{"compound": "ZrTiZn", "space_group": "I4mm", "system": "on the lattice of ZrTiAg", "method": "r²SCAN", "lowest optical phonon at the zone centre (negative if imaginary) [cm⁻¹]": 142.9}
{"compound": "MgLaYAl", "space_group": "F-43m", "method": "GGA-PBEsol", "phonon-limited resistivity at 300 K [μΩ cm]": 66.1}